Calculated properties

C₃₀H₂₂N₈O₂ [P1̄] was studied in r²SCAN+rVV10 shifted to the HSE06 gap, where its calculated blueshift of the absorption onset from the bandgap equals 0.04 eV, its absorption threshold for vertical transitions at α = 10 μm⁻¹ equals 2.60 eV, its coefficient of direct absorption for 589 nm light equals 0.00 per μm and its ideal solar cell efficiency for a 0.5 μm thick absorber with direct absorption only equals 11.2 %.
CrO₁₂Pu₃Tl₂ [C2/m] was studied in r²SCAN shifted to the HSE06 gap, where its calculated blueshift of the absorption onset from the bandgap equals 0.15 eV, its absorption threshold for vertical transitions at α = 10 μm⁻¹ equals 2.29 eV, its coefficient of direct absorption for 589 nm light equals 2.3 per μm and its ideal solar cell efficiency for a 0.5 μm thick absorber with direct absorption only equals 20.7 %.